First-principles data

Q: What does rev-vdW-DF2 give for GaAsSiSe in P3m1, No. 156?
A: The softest optical mode frequency at q = 0 (negative if unstable) is 61.73 cm-1.

Q: What does HSE06+D3 give for ZrSnSSe3 in P3m1 (at 1 GPa)?
A: The computed VBM–CBM gap is 1.21 eV.